{"compound": "TaCu", "space_group": "P4/nmm", "method": "PET-OMat-S (machine-learned potential)", "energy of formation [eV/atom]": 0.13}
{"compound": "Fe2CoZn7O10", "space_group": "P1", "method": "PBE+U", "energy of formation [eV/atom]": -1.65}
{"compound": "RbBiF4", "space_group": "R-3m", "method": "LDA", "energy of formation [eV/atom]": -2.86}
{"compound": "InTe", "space_group": "P-6m2", "method": "r²SCAN+D3(BJ)", "remark": "doubtful: it includes the strain energy of another functional's geometry", "energy of formation [eV/atom]": -0.45, "lab value": "InTe (I4/mcm): formation enthalpy -17.2 kcal/mol (298 K)"}